compound & space group & theory & remark & highest zone-center phonon frequency [cm⁻¹] \\
\hline
Hf1 Mo2 N1 & Cmmm & HSE03 & without LO-TO splitting & 580 \\
Al4 Hf2 La1 & I4/mmm & HSE06 & without LO-TO splitting & 329 \\